cluster of 3 Re atoms on the bare NiAl(110) surface, unreacted with the surface by r2SCAN+rVV10 (remark: this method missed its lab check) → energy of the non-flat (heaped or upright) geometry referenced to the flat-lying geometry 1.68 eV
Ti-Al compound TiAl [#123], one Ar atom captured by the Ti monovacancy, Ar next to 4 Ti and 8 Al by r2SCAN+rVV10 on rescaled r2SCAN geometries (remark: not checked against measurements; run without spin, though r2SCAN would give the crystal moments) → binding energy of interstitial argon to the vacancy excluding ZPE (positive for attraction) 4.24 eV, energy released when the vacancy captures an interstitial Ar atom (positive if exothermic, with r²SCAN zero-point correction) 4.27 eV